Relaxed structures from a DFT study of these cases:
- atomic Cl on the Co/Si-terminated CoSi(100) surface; 1.3 Cl atoms/nm²
- subsurface interstitial Cl under the Co/Si-terminated CoSi(100) surface; 1.3 Cl atoms/nm²
- inward diffusion of Cl at the Co/Si-terminated CoSi(100) surface; 1.3 Cl atoms/nm²
- outward diffusion of Cl at the Co/Si-terminated CoSi(100) surface; 1.3 Cl atoms/nm²
- the transition state for diffusion of Cl into the Co/Si-terminated CoSi(100) surface; 1.3 Cl atoms/nm²

They can include metastable forms, forms that only their symmetry keeps from distorting, and reference structures, such as a clean host or a free molecule. Many lattices were held, and may come from another functional. Learned potentials proposed many of the starting structures, and made any amorphous part.

A slab (1 Cl, 40 Co and 40 Si atoms), relaxed in rev-vdW-DF2 with the first 24 atoms held:
81
Lattice="8.833 0 0 0 8.833 0 0 0 23.3" pbc="T T F"
Co 3.776 1.568 5.5
Co 8.193 1.568 5.5
Co 3.776 5.985 5.5
Co 8.193 5.985 5.5
Si 2.903 3.722 5.555
Si 7.319 3.722 5.555
Si 2.903 8.139 5.555
Si 7.319 8.139 5.555
Si 1.514 1.514 6.374
Si 5.93 1.514 6.374
Co 0.64 3.776 6.428
Co 5.056 3.776 6.428
Si 1.514 5.93 6.374
Si 5.93 5.93 6.374
Co 0.64 8.193 6.428
Co 5.056 8.193 6.428
Co 2.848 2.848 7.708
Co 7.265 2.848 7.708
Co 2.848 7.265 7.708
Co 7.265 7.265 7.708
Si 3.722 0.695 7.763
Si 8.139 0.695 7.763
Si 3.722 5.111 7.763
Si 8.139 5.111 7.763
Co 1.576 0.632 8.632
Co 5.992 0.631 8.632
Si 0.688 2.893 8.567
Si 5.104 2.893 8.566
Co 1.576 5.048 8.633
Co 5.993 5.048 8.632
Si 0.689 7.309 8.565
Si 5.104 7.309 8.565
Co 3.777 1.554 9.92
Co 8.195 1.554 9.921
Co 3.778 5.972 9.92
Co 8.193 5.972 9.92
Si 2.904 3.709 9.973
Si 7.321 3.709 9.974
Si 2.902 8.126 9.975
Si 7.318 8.125 9.973
Si 1.512 1.505 10.787
Si 5.929 1.505 10.784
Co 0.643 3.762 10.836
Co 5.059 3.76 10.83
Si 1.513 5.918 10.788
Si 5.93 5.92 10.786
Co 0.643 8.173 10.828
Co 5.056 8.176 10.834
Co 2.844 2.839 12.12
Co 7.259 2.84 12.123
Co 2.837 7.249 12.126
Co 7.255 7.258 12.124
Si 3.726 0.676 12.198
Si 8.143 0.676 12.183
Si 3.726 5.092 12.189
Si 8.14 5.091 12.187
Co 1.584 0.642 13.006
Co 5.985 0.65 13.009
Si 0.705 2.905 13.025
Si 5.113 2.89 13
Co 1.569 5.058 13.032
Co 5.996 5.064 13.013
Si 0.692 7.317 12.999
Si 5.109 7.311 13.003
Co 3.705 1.567 14.335
Co 8.173 1.564 14.285
Co 3.736 5.981 14.315
Co 8.146 5.987 14.306
Si 2.921 3.741 14.48
Si 7.344 3.74 14.528
Si 7.311 8.164 14.54
Si 2.894 8.146 14.553
Co 5.116 3.779 15.109
Co 0.673 8.216 15.11
Co 5.101 8.204 15.112
Si 1.48 1.559 15.226
Si 5.909 1.587 15.158
Co 0.72 3.848 15.199
Si 1.481 6.033 15.18
Si 5.899 6.005 15.161
Cl 1.145 2.744 17.172

A slab (1 Cl, 40 Co and 40 Si atoms), relaxed in rev-vdW-DF2 with the first 24 atoms held:
81
Lattice="8.833 0 0 0 8.833 0 0 0 23.3" pbc="T T F"
Co 3.776 1.568 5.5
Co 8.193 1.568 5.5
Co 3.776 5.985 5.5
Co 8.193 5.985 5.5
Si 2.903 3.722 5.555
Si 7.319 3.722 5.555
Si 2.903 8.139 5.555
Si 7.319 8.139 5.555
Si 1.514 1.514 6.374
Si 5.93 1.514 6.374
Co 0.64 3.776 6.428
Co 5.056 3.776 6.428
Si 1.514 5.93 6.374
Si 5.93 5.93 6.374
Co 0.64 8.193 6.428
Co 5.056 8.193 6.428
Co 2.848 2.848 7.708
Co 7.265 2.848 7.708
Co 2.848 7.265 7.708
Co 7.265 7.265 7.708
Si 3.722 0.695 7.763
Si 8.139 0.695 7.763
Si 3.722 5.111 7.763
Si 8.139 5.111 7.763
Co 1.576 0.633 8.631
Co 5.992 0.632 8.63
Si 0.688 2.894 8.567
Si 5.104 2.893 8.566
Co 1.576 5.047 8.634
Co 5.993 5.049 8.631
Si 0.689 7.308 8.565
Si 5.103 7.309 8.566
Co 3.777 1.553 9.919
Co 8.194 1.554 9.918
Co 3.775 5.97 9.923
Co 8.196 5.97 9.921
Si 2.904 3.71 9.975
Si 7.322 3.71 9.974
Si 2.9 8.124 9.975
Si 7.318 8.125 9.969
Si 1.512 1.507 10.786
Si 5.93 1.504 10.784
Co 0.645 3.762 10.839
Co 5.06 3.76 10.828
Si 1.514 5.917 10.795
Si 5.929 5.92 10.784
Co 0.643 8.177 10.823
Co 5.055 8.174 10.831
Co 2.846 2.839 12.124
Co 7.261 2.842 12.126
Co 2.832 7.254 12.134
Co 7.252 7.258 12.116
Si 3.725 0.672 12.19
Si 8.142 0.678 12.183
Si 3.724 5.095 12.195
Si 8.144 5.092 12.191
Co 5.991 0.647 13.007
Co 1.575 0.653 13.009
Si 0.693 2.906 13.021
Si 5.117 2.895 12.994
Co 5.991 5.068 13.012
Si 0.683 7.328 12.989
Si 5.105 7.311 13.003
Co 1.576 5.07 13.057
Co 3.732 1.559 14.312
Co 8.143 1.551 14.302
Co 3.723 5.984 14.325
Co 8.162 5.987 14.296
Si 2.925 3.719 14.467
Si 7.34 3.735 14.521
Si 7.309 8.145 14.527
Si 2.89 8.154 14.555
Co 5.116 3.785 15.108
Co 0.665 8.221 15.103
Co 5.1 8.207 15.111
Si 1.475 1.578 15.161
Si 5.901 1.591 15.153
Co 0.704 3.766 15.179
Si 5.902 6.007 15.156
Si 1.474 6.063 15.232
Cl 1.354 4.921 17.159

A slab (1 Cl, 40 Co and 40 Si atoms), relaxed in rev-vdW-DF2 with the first 24 atoms held:
81
Lattice="8.833 0 0 0 8.833 0 0 0 23.3" pbc="T T F"
Co 3.776 1.568 5.5
Co 8.193 1.568 5.5
Co 3.776 5.985 5.5
Co 8.193 5.985 5.5
Si 2.903 3.722 5.555
Si 7.319 3.722 5.555
Si 2.903 8.139 5.555
Si 7.319 8.139 5.555
Si 1.514 1.514 6.374
Si 5.93 1.514 6.374
Co 0.64 3.776 6.428
Co 5.056 3.776 6.428
Si 1.514 5.93 6.374
Si 5.93 5.93 6.374
Co 0.64 8.193 6.428
Co 5.056 8.193 6.428
Co 2.848 2.848 7.708
Co 7.265 2.848 7.708
Co 2.848 7.265 7.708
Co 7.265 7.265 7.708
Si 3.722 0.695 7.763
Si 8.139 0.695 7.763
Si 3.722 5.111 7.763
Si 8.139 5.111 7.763
Co 1.574 0.635 8.631
Co 5.994 0.632 8.634
Si 0.687 2.892 8.568
Si 5.106 2.892 8.568
Co 1.575 5.048 8.628
Co 5.994 5.044 8.635
Si 0.686 7.312 8.566
Si 5.109 7.312 8.563
Co 3.787 1.552 9.926
Co 8.195 1.55 9.922
Co 3.791 5.974 9.907
Co 8.187 5.972 9.918
Si 2.906 3.711 9.967
Si 7.316 3.701 9.977
Si 2.91 8.135 9.961
Si 7.319 8.125 9.987
Si 1.513 1.496 10.796
Si 5.929 1.497 10.8
Co 0.635 3.757 10.831
Co 5.058 3.764 10.842
Si 1.506 5.926 10.766
Si 5.935 5.926 10.792
Co 0.636 8.178 10.838
Co 5.066 8.181 10.832
Co 2.845 2.843 12.099
Co 7.263 2.819 12.126
Co 7.25 7.247 12.146
Co 2.843 7.257 12.062
Si 3.705 0.628 12.238
Si 8.152 0.661 12.214
Si 3.736 5.135 12.182
Si 8.124 5.082 12.186
Co 1.574 0.641 13.015
Si 0.701 2.875 13.011
Si 5.132 2.892 13.001
Co 5.976 5.04 13.03
Co 1.554 5.071 12.961
Si 0.766 7.312 13.029
Si 5.07 7.332 13.017
Co 6.005 0.625 13.055
Co 3.791 1.626 14.28
Co 8.166 1.564 14.337
Si 2.915 3.831 14.297
Co 8.128 5.94 14.302
Co 3.729 6.027 14.356
Si 7.319 3.711 14.59
Si 7.344 8.12 14.561
Si 1.408 5.907 15.145
Co 0.682 8.118 15.105
Co 5.145 8.193 15.134
Si 1.527 1.48 15.158
Si 5.927 1.573 15.19
Co 0.76 3.721 15.162
Co 5.023 3.753 15.19
Si 5.941 5.912 15.195
Cl 3.43 7.536 16.307
Si 3.126 2.842 16.434

A slab (1 Cl, 40 Co and 40 Si atoms), relaxed in rev-vdW-DF2 with the first 24 atoms held:
81
Lattice="8.833 0 0 0 8.833 0 0 0 23.3" pbc="T T F"
Co 3.776 1.568 5.5
Co 8.193 1.568 5.5
Co 3.776 5.985 5.5
Co 8.193 5.985 5.5
Si 2.903 3.722 5.555
Si 7.319 3.722 5.555
Si 2.903 8.139 5.555
Si 7.319 8.139 5.555
Si 1.514 1.514 6.374
Si 5.93 1.514 6.374
Co 0.64 3.776 6.428
Co 5.056 3.776 6.428
Si 1.514 5.93 6.374
Si 5.93 5.93 6.374
Co 0.64 8.193 6.428
Co 5.056 8.193 6.428
Co 2.848 2.848 7.708
Co 7.265 2.848 7.708
Co 2.848 7.265 7.708
Co 7.265 7.265 7.708
Si 3.722 0.695 7.763
Si 8.139 0.695 7.763
Si 3.722 5.111 7.763
Si 8.139 5.111 7.763
Co 1.576 0.633 8.639
Co 5.99 0.641 8.632
Si 0.688 2.892 8.567
Si 5.102 2.89 8.563
Co 1.578 5.047 8.639
Co 5.99 5.035 8.618
Si 0.692 7.31 8.565
Si 5.103 7.309 8.562
Co 3.77 1.565 9.923
Co 8.193 1.558 9.93
Co 3.787 5.974 9.937
Co 8.201 5.959 9.912
Si 7.34 8.134 9.938
Si 2.903 3.719 9.985
Si 7.321 3.706 9.98
Si 2.899 8.122 9.98
Si 5.948 5.885 10.74
Si 1.511 1.51 10.797
Si 5.935 1.522 10.787
Co 0.634 3.753 10.841
Co 5.061 3.753 10.85
Si 1.493 5.905 10.798
Co 0.624 8.194 10.838
Co 5.073 8.198 10.806
Co 2.832 2.859 12.139
Co 2.753 7.233 12.106
Co 7.295 7.243 12.058
Si 3.703 0.712 12.16
Si 8.172 0.693 12.245
Co 7.269 2.841 12.15
Si 3.72 5.099 12.228
Si 8.152 5.082 12.236
Co 1.578 0.648 13.041
Co 6.026 0.677 13.038
Si 0.685 2.89 13.028
Si 5.121 2.907 13.03
Co 1.539 5.058 13.039
Si 0.639 7.334 13.049
Cl 5.409 7.443 13.04
Co 6.012 5.052 13.053
Co 3.74 1.561 14.305
Si 2.877 7.95 14.328
Co 8.168 1.549 14.394
Co 3.691 5.826 14.407
Co 8.13 6.028 14.391
Si 2.888 3.687 14.545
Si 7.313 3.741 14.603
Si 7.371 8.219 15.027
Co 0.679 3.785 15.143
Si 1.508 1.62 15.246
Si 5.915 1.563 15.236
Co 5.11 3.731 15.175
Si 1.457 5.961 15.22
Co 0.8 8.196 15.231
Co 5.026 8.203 15.198
Si 5.864 5.935 15.293
Si 3.2 0.262 16.402

A slab (1 Cl, 40 Co and 40 Si atoms), relaxed in rev-vdW-DF2 with the first 24 atoms held:
81
Lattice="8.833 0 0 0 8.833 0 0 0 23.3" pbc="T T F"
Co 3.776 1.568 5.5
Co 8.193 1.568 5.5
Co 3.776 5.985 5.5
Co 8.193 5.985 5.5
Si 2.903 3.722 5.555
Si 7.319 3.722 5.555
Si 2.903 8.139 5.555
Si 7.319 8.139 5.555
Si 1.514 1.514 6.374
Si 5.93 1.514 6.374
Co 0.64 3.776 6.428
Co 5.056 3.776 6.428
Si 1.514 5.93 6.374
Si 5.93 5.93 6.374
Co 0.64 8.193 6.428
Co 5.056 8.193 6.428
Co 2.848 2.848 7.708
Co 7.265 2.848 7.708
Co 2.848 7.265 7.708
Co 7.265 7.265 7.708
Si 3.722 0.695 7.763
Si 8.139 0.695 7.763
Si 3.722 5.111 7.763
Si 8.139 5.111 7.763
Co 1.584 0.634 8.621
Co 5.99 0.638 8.635
Si 0.694 2.892 8.567
Si 5.099 2.9 8.567
Co 1.575 5.043 8.635
Co 5.995 5.05 8.639
Si 0.694 7.303 8.565
Si 5.108 7.315 8.572
Co 3.751 1.563 9.923
Co 8.195 1.566 9.865
Co 3.786 5.972 9.923
Co 8.187 5.959 9.926
Si 2.893 3.711 9.984
Si 7.319 3.708 9.983
Si 2.911 8.126 9.976
Si 7.345 8.129 9.972
Si 1.502 1.484 10.807
Si 5.871 1.542 10.766
Co 5.048 3.777 10.842
Si 1.523 5.925 10.785
Si 5.931 5.939 10.795
Co 0.701 8.128 10.785
Co 0.639 3.76 10.858
Co 5.061 8.206 10.851
Co 2.848 2.842 12.146
Co 2.858 7.264 12.138
Si 3.72 0.686 12.231
Co 7.207 2.86 12.153
Si 3.727 5.105 12.208
Si 8.134 5.098 12.202
Co 7.247 7.236 12.151
Cl 7.955 0.732 12.44
Si 0.76 2.996 13.046
Co 1.589 5.102 13.032
Co 5.974 5.083 13.038
Si 0.705 7.31 12.996
Si 5.09 7.322 13.036
Co 1.616 0.651 13.092
Co 5.93 0.685 13.123
Si 5.079 2.929 13.053
Co 8.173 1.745 14.291
Co 3.697 5.998 14.342
Co 8.16 5.982 14.325
Co 3.736 1.588 14.381
Si 2.882 3.762 14.607
Si 7.275 3.822 14.637
Si 2.848 8.162 14.597
Si 7.206 7.975 14.785
Co 0.673 3.828 15.182
Co 5.085 3.772 15.172
Si 5.827 5.947 15.236
Si 1.467 6.028 15.205
Co 5.041 8.175 15.174
Co 0.58 8.267 15.157
Si 1.507 1.639 15.261
Si 5.884 1.571 15.375
Si 8.121 0.865 16.475

A slab (1 Cl, 40 Co and 40 Si atoms), relaxed in rev-vdW-DF2 with the first 24 atoms held:
81
Lattice="8.833 0 0 0 8.833 0 0 0 23.3" pbc="T T F"
Co 3.776 1.568 5.5
Co 8.193 1.568 5.5
Co 3.776 5.985 5.5
Co 8.193 5.985 5.5
Si 2.903 3.722 5.555
Si 7.319 3.722 5.555
Si 2.903 8.139 5.555
Si 7.319 8.139 5.555
Si 1.514 1.514 6.374
Si 5.93 1.514 6.374
Co 0.64 3.776 6.428
Co 5.056 3.776 6.428
Si 1.514 5.93 6.374
Si 5.93 5.93 6.374
Co 0.64 8.193 6.428
Co 5.056 8.193 6.428
Co 2.848 2.848 7.708
Co 7.265 2.848 7.708
Co 2.848 7.265 7.708
Co 7.265 7.265 7.708
Si 3.722 0.695 7.763
Si 8.139 0.695 7.763
Si 3.722 5.111 7.763
Si 8.139 5.111 7.763
Co 1.578 0.632 8.635
Co 5.991 0.635 8.631
Si 0.689 2.892 8.568
Si 5.104 2.892 8.568
Co 1.578 5.044 8.635
Co 5.992 5.048 8.628
Si 0.693 7.312 8.563
Si 5.102 7.312 8.566
Co 3.779 1.55 9.922
Co 8.204 1.552 9.926
Co 3.771 5.972 9.919
Co 8.207 5.974 9.907
Si 2.9 3.702 9.977
Si 7.323 3.711 9.967
Si 2.902 8.125 9.987
Si 7.327 8.135 9.961
Si 1.512 1.497 10.8
Si 5.929 1.496 10.796
Co 0.641 3.764 10.842
Co 5.052 3.757 10.831
Si 1.519 5.926 10.792
Si 5.923 5.927 10.765
Co 0.65 8.181 10.832
Co 5.052 8.178 10.838
Co 2.846 2.819 12.126
Co 7.262 2.843 12.099
Co 2.833 7.247 12.146
Co 7.26 7.257 12.063
Si 8.122 0.628 12.238
Si 3.735 0.661 12.214
Si 3.708 5.082 12.186
Si 8.153 5.135 12.182
Co 5.991 0.642 13.016
Si 0.715 2.892 13.001
Si 5.118 2.875 13.01
Co 1.559 5.04 13.03
Co 5.971 5.072 12.96
Si 0.654 7.332 13.019
Si 5.183 7.312 13.029
Co 1.589 0.624 13.056
Co 3.75 1.565 14.337
Co 8.209 1.624 14.28
Si 7.33 3.831 14.297
Co 3.712 5.94 14.302
Co 8.146 6.026 14.356
Si 2.902 3.712 14.59
Si 2.928 8.12 14.562
Si 5.827 5.909 15.144
Co 5.098 8.12 15.104
Co 0.729 8.193 15.135
Si 5.945 1.484 15.158
Si 1.513 1.574 15.19
Co 5.176 3.721 15.161
Co 0.605 3.753 15.19
Si 1.524 5.912 15.195
Cl 7.853 7.539 16.317
Si 7.548 2.843 16.435

A slab (1 Cl, 40 Co and 40 Si atoms), relaxed in rev-vdW-DF2 with the first 24 atoms held:
81
Lattice="8.833 0 0 0 8.833 0 0 0 23.3" pbc="T T F"
Co 3.776 1.568 5.5
Co 8.193 1.568 5.5
Co 3.776 5.985 5.5
Co 8.193 5.985 5.5
Si 2.903 3.722 5.555
Si 7.319 3.722 5.555
Si 2.903 8.139 5.555
Si 7.319 8.139 5.555
Si 1.514 1.514 6.374
Si 5.93 1.514 6.374
Co 0.64 3.776 6.428
Co 5.056 3.776 6.428
Si 1.514 5.93 6.374
Si 5.93 5.93 6.374
Co 0.64 8.193 6.428
Co 5.056 8.193 6.428
Co 2.848 2.848 7.708
Co 7.265 2.848 7.708
Co 2.848 7.265 7.708
Co 7.265 7.265 7.708
Si 3.722 0.695 7.763
Si 8.139 0.695 7.763
Si 3.722 5.111 7.763
Si 8.139 5.111 7.763
Co 1.576 0.633 8.633
Co 5.987 0.627 8.628
Si 0.688 2.891 8.566
Si 5.105 2.892 8.567
Co 1.578 5.044 8.64
Co 5.994 5.047 8.632
Si 0.691 7.313 8.566
Si 5.104 7.308 8.559
Co 3.778 1.549 9.921
Co 8.194 1.553 9.921
Co 3.784 5.981 9.921
Co 8.197 5.985 9.917
Si 2.909 3.705 9.974
Si 7.323 3.709 9.972
Si 2.904 8.126 9.972
Si 7.319 8.142 9.978
Si 1.507 1.501 10.793
Si 5.93 1.501 10.783
Co 0.639 3.757 10.838
Co 5.065 3.759 10.829
Si 1.521 5.919 10.788
Si 5.929 5.936 10.77
Co 0.642 8.182 10.837
Co 5.059 8.216 10.871
Co 2.853 2.838 12.12
Co 7.232 2.801 12.123
Si 8.156 5.116 12.146
Co 2.847 7.247 12.122
Co 7.244 7.288 12.12
Si 8.067 0.642 12.24
Si 3.722 0.671 12.198
Si 3.733 5.088 12.194
Co 1.583 0.647 13.003
Si 0.709 2.889 13.007
Si 5.126 2.896 13.017
Co 1.576 5.026 13.04
Co 5.999 5.084 12.969
Si 0.717 7.314 12.985
Si 5.152 7.352 13.014
Co 8.156 6.017 14.25
Co 3.763 1.558 14.285
Co 8.207 1.554 14.304
Si 7.373 3.804 14.324
Co 3.753 5.961 14.308
Si 7.277 8.2 14.414
Si 2.93 3.728 14.541
Si 2.903 8.135 14.526
Si 1.529 1.529 15.149
Co 5.161 3.772 15.135
Co 5.093 8.147 15.101
Co 0.675 8.192 15.093
Si 5.848 1.441 15.244
Co 0.705 3.792 15.24
Si 1.486 6.015 15.158
Si 5.922 5.978 15.173
Co 7.205 2.848 16.255
Cl 0.117 3.428 17.424

A slab (1 Cl, 40 Co and 40 Si atoms), relaxed in rev-vdW-DF2 with the first 24 atoms held:
81
Lattice="8.833 0 0 0 8.833 0 0 0 23.3" pbc="T T F"
Co 3.776 1.568 5.5
Co 8.193 1.568 5.5
Co 3.776 5.985 5.5
Co 8.193 5.985 5.5
Si 2.903 3.722 5.555
Si 7.319 3.722 5.555
Si 2.903 8.139 5.555
Si 7.319 8.139 5.555
Si 1.514 1.514 6.374
Si 5.93 1.514 6.374
Co 0.64 3.776 6.428
Co 5.056 3.776 6.428
Si 1.514 5.93 6.374
Si 5.93 5.93 6.374
Co 0.64 8.193 6.428
Co 5.056 8.193 6.428
Co 2.848 2.848 7.708
Co 7.265 2.848 7.708
Co 2.848 7.265 7.708
Co 7.265 7.265 7.708
Si 3.722 0.695 7.763
Si 8.139 0.695 7.763
Si 3.722 5.111 7.763
Si 8.139 5.111 7.763
Si 5.026 2.938 8.486
Si 5.108 7.246 8.52
Co 5.991 0.591 8.608
Si 0.699 2.898 8.576
Si 0.692 7.313 8.573
Co 1.562 0.631 8.658
Co 1.586 5.047 8.66
Co 6.007 5.026 8.65
Co 3.71 1.573 9.888
Co 3.76 5.931 9.942
Co 8.216 1.553 9.971
Si 2.914 3.728 10.036
Si 7.469 3.837 10.016
Co 8.273 5.986 9.97
Si 2.885 8.1 9.992
Si 7.348 8.094 9.99
Si 6.091 1.932 10.364
Co 5.069 7.854 10.724
Si 1.497 1.573 10.816
Co 0.703 3.785 10.913
Co 5.091 3.81 10.912
Si 6.029 5.856 10.856
Si 1.563 5.952 10.87
Co 0.657 8.207 10.914
Cl 5.472 0.636 11.883
Si 3.377 0.691 12.147
Co 2.882 2.876 12.24
Co 7.331 7.232 12.212
Co 2.928 7.288 12.245
Co 7.345 2.902 12.267
Si 3.793 5.124 12.293
Si 8.231 5.109 12.335
Si 8.256 0.738 12.375
Si 0.743 2.951 13.149
Co 1.648 5.117 13.121
Si 0.732 7.346 13.139
Co 1.529 0.689 13.209
Si 5.191 3.018 13.197
Co 6.098 5.096 13.178
Si 5.242 7.248 13.248
Co 6.389 0.587 13.628
Co 3.855 1.566 14.407
Co 3.804 5.965 14.448
Co 8.253 6 14.478
Co 8.304 1.665 14.61
Si 2.987 3.737 14.626
Si 3.024 8.174 14.613
Si 7.398 3.776 14.778
Si 7.47 8.091 15.054
Co 0.815 3.84 15.258
Co 5.157 3.837 15.317
Si 1.593 6.025 15.296
Co 0.841 8.215 15.3
Si 1.618 1.63 15.361
Si 5.972 5.987 15.396
Co 5.162 8.185 15.368
Si 5.924 1.688 15.559

A slab (1 Cl, 40 Co and 40 Si atoms), relaxed in rev-vdW-DF2 with the first 24 atoms held:
81
Lattice="8.833 0 0 0 8.833 0 0 0 23.3" pbc="T T F"
Co 3.776 1.568 5.5
Co 8.193 1.568 5.5
Co 3.776 5.985 5.5
Co 8.193 5.985 5.5
Si 2.903 3.722 5.555
Si 7.319 3.722 5.555
Si 2.903 8.139 5.555
Si 7.319 8.139 5.555
Si 1.514 1.514 6.374
Si 5.93 1.514 6.374
Co 0.64 3.776 6.428
Co 5.056 3.776 6.428
Si 1.514 5.93 6.374
Si 5.93 5.93 6.374
Co 0.64 8.193 6.428
Co 5.056 8.193 6.428
Co 2.848 2.848 7.708
Co 7.265 2.848 7.708
Co 2.848 7.265 7.708
Co 7.265 7.265 7.708
Si 3.722 0.695 7.763
Si 8.139 0.695 7.763
Si 3.722 5.111 7.763
Si 8.139 5.111 7.763
Co 1.571 0.64 8.631
Co 6.001 0.635 8.624
Si 0.682 2.899 8.569
Si 5.111 2.893 8.568
Co 1.579 5.047 8.639
Co 5.994 5.039 8.638
Si 0.693 7.316 8.573
Si 5.113 7.306 8.567
Co 3.774 1.568 9.858
Co 8.174 1.565 9.925
Co 3.783 5.957 9.913
Co 8.199 5.974 9.922
Si 2.901 3.703 9.993
Si 7.305 3.709 9.991
Si 2.936 8.14 9.965
Si 7.327 8.128 9.98
Si 1.476 1.541 10.774
Si 5.899 1.486 10.811
Co 0.633 3.778 10.842
Si 1.51 5.939 10.786
Si 5.94 5.922 10.791
Co 5.118 8.138 10.793
Co 0.642 8.206 10.849
Co 5.048 3.752 10.867
Co 7.242 2.842 12.147
Co 2.835 7.235 12.093
Co 7.275 7.268 12.14
Si 8.126 0.692 12.216
Co 2.819 2.859 12.18
Si 3.724 5.101 12.192
Si 8.152 5.115 12.208
Cl 3.544 0.66 12.531
Si 0.652 2.951 13.036
Co 1.58 5.092 13.049
Co 6.01 5.089 13.046
Si 5.132 7.31 13.017
Co 1.481 0.734 13.082
Co 6.022 0.654 13.097
Si 5.136 2.97 13.078
Si 0.736 7.346 13.056
Co 3.725 6.042 14.29
Co 8.182 6.017 14.322
Co 3.734 1.631 14.43
Co 8.123 1.614 14.367
Si 2.865 3.788 14.602
Si 7.293 3.77 14.608
Si 7.308 8.178 14.57
Si 2.865 8.187 15.111
Co 0.671 3.809 15.16
Co 5.059 3.89 15.197
Si 6.025 6.022 15.188
Co 0.663 8.232 15.187
Co 5.077 8.188 15.218
Si 1.408 1.617 15.29
Si 5.894 1.635 15.268
Si 1.484 6.015 15.263
Si 4.13 6.374 16.607

A slab (1 Cl, 40 Co and 40 Si atoms), relaxed in rev-vdW-DF2 with the first 24 atoms held:
81
Lattice="8.833 0 0 0 8.833 0 0 0 23.3" pbc="T T F"
Co 3.776 1.568 5.5
Co 8.193 1.568 5.5
Co 3.776 5.985 5.5
Co 8.193 5.985 5.5
Si 2.903 3.722 5.555
Si 7.319 3.722 5.555
Si 2.903 8.139 5.555
Si 7.319 8.139 5.555
Si 1.514 1.514 6.374
Si 5.93 1.514 6.374
Co 0.64 3.776 6.428
Co 5.056 3.776 6.428
Si 1.514 5.93 6.374
Si 5.93 5.93 6.374
Co 0.64 8.193 6.428
Co 5.056 8.193 6.428
Co 2.848 2.848 7.708
Co 7.265 2.848 7.708
Co 2.848 7.265 7.708
Co 7.265 7.265 7.708
Si 3.722 0.695 7.763
Si 8.139 0.695 7.763
Si 3.722 5.111 7.763
Si 8.139 5.111 7.763
Co 1.571 0.64 8.631
Co 6.001 0.634 8.625
Si 0.683 2.899 8.569
Si 5.111 2.893 8.567
Co 1.579 5.047 8.638
Co 5.995 5.039 8.638
Si 0.693 7.316 8.573
Si 5.114 7.307 8.567
Co 3.776 1.568 9.857
Co 8.175 1.566 9.926
Co 3.785 5.957 9.912
Co 8.198 5.974 9.922
Si 2.901 3.702 9.993
Si 7.305 3.708 9.992
Si 2.937 8.142 9.966
Si 7.327 8.129 9.98
Si 1.481 1.54 10.776
Si 5.895 1.486 10.815
Co 0.633 3.779 10.841
Si 1.51 5.939 10.785
Si 5.94 5.921 10.792
Co 5.118 8.139 10.796
Co 0.642 8.205 10.848
Co 5.048 3.751 10.866
Co 7.24 2.842 12.148
Co 2.837 7.233 12.089
Co 7.276 7.267 12.14
Si 8.125 0.692 12.215
Co 2.821 2.861 12.18
Si 3.724 5.098 12.191
Si 8.152 5.115 12.208
Cl 3.537 0.63 12.554
Si 0.652 2.951 13.033
Co 1.58 5.09 13.048
Co 6.012 5.085 13.048
Si 5.136 7.308 13.021
Co 6.024 0.65 13.102
Co 1.473 0.74 13.077
Si 5.13 2.965 13.078
Si 0.741 7.347 13.058
Co 3.731 6.038 14.284
Co 8.187 6.016 14.322
Co 3.736 1.624 14.435
Co 8.127 1.614 14.369
Si 2.868 3.784 14.598
Si 7.295 3.769 14.609
Si 7.315 8.178 14.575
Co 0.673 3.807 15.159
Co 5.059 3.893 15.2
Si 6.035 6.021 15.189
Co 0.674 8.233 15.187
Si 2.877 8.171 15.18
Co 5.086 8.18 15.223
Si 1.414 1.616 15.283
Si 5.897 1.635 15.269
Si 1.489 6.011 15.26
Si 4.135 6.32 16.605
